PET-OMat-S (machine-learned potential) predicts that a free-standing 2D crystal of NbWTe4 (+1% in-plane biaxial strain) (remark: without LO-TO splitting) has a highest-frequency Γ mode without LO–TO splitting of 253 1/cm. PBE predicts that ZrHfSi2 [Pmmm] has a volume of 18.0 Å³ per atom. PBEsol gives 4H-Ge [P63/mmc] (+1.5% biaxial strain in the (10-10) plane) (remark: doubtful: the k-mesh, or the interpolation on it, may be too coarse; without LO-TO splitting) a highest-frequency Γ mode without LO–TO splitting of 283 1/cm. Measurements on unstrained Ge (diamond type, Fd-3m) find a highest zone-centre phonon of 301 cm⁻¹ (Raman scattering). GW (G0W0 from PBE) gives KTlI2 [P-3m1] a calculated direct gap Eg,dir of 4.559 eV. EAM (force field) gives Co11Pd3 [P3m1] (biaxially strained by -1.2% in the (0001) plane) a volume of 11.9 Å³ per atom. PBE predicts that Ta4Nb3C7 [R-3m] has a ΔHf of -0.64 eV/atom. r²SCAN gives HfPtSn [F-43m] (using the TiPtSn cell parameters) a lowest optical phonon frequency at Γ (imaginary shown as negative) of 177.1 1/cm, a mean electronic dielectric constant ε∞ of 13.96, a n∞ (orientational average) of 3.737 and a birefringence Δn (ne − no) of 0.000. PET-OMat-S (machine-learned potential) gives Pd2Co6GeSi7 [Pm] a volume of 12.8 Å³ per atom.